Ca3Mg2In3 (Immm), (010) surface, 12.3 Å film
functional: HSE12s
workfunction: 3.32 eV

CoFe10Ni (P-1)
functional: DFT-r2SCAN
bulk modulus: 192 GPa

La2Pd2RhSn3Y (Amm2), (010) surface, 13.1 Å film
functional: HISS
workfunction: 2.64 eV

O6SbScSr2, (010)-oriented film, about 11 Å thick, with S for the outermost O
functional: DFT-r2SCAN
electron affinity: 5.17 eV